Q: What does HSE06 with spin–orbit coupling give for positive charge carriers (holes) in half-Heusler RhSbZr?
A: The maximum power factor divided by relaxation time at 300 K with a Seebeck coefficient magnitude of at least 100 μV/K is 8.7 ×10¹⁰ W/(m K² s) and the maximum power factor divided by relaxation time at 600 K with a Seebeck coefficient magnitude of at least 100 μV/K is 32 ×10¹⁰ W/(m K² s).

Q: What does r2SCAN give for Be2N3P in Cmc21 (at 300 kelvin)?
A: The median mean free path Λ of thermal energy carriers is 130 nm, the median heat-carrier speed is 7.0 km/s and the median phonon lifetime (heat-carrying modes) is 17 ps.

Q: What does HSE06 with spin–orbit coupling give for tr6-calcium disilicide?
A: The ni(300 K) is 8.9e+20 cm⁻³, the ni(600 K) is 9e+20 cm⁻³ and the ni(900 K) is 9.2e+20 cm⁻³.

Task: estimate the HSE06 with spin–orbit coupling result for holes in Zn3Se2S in Cc.
Answer: S at carrier concentration 1e+18 cm⁻³ and T = 900 K 685 μV/K, S at carrier concentration 1e+19 cm⁻³ and T = 900 K 488 μV/K, S at carrier concentration 1e+20 cm⁻³ and T = 900 K 295 μV/K and S at carrier concentration 1e+21 cm⁻³ and T = 900 K 132 μV/K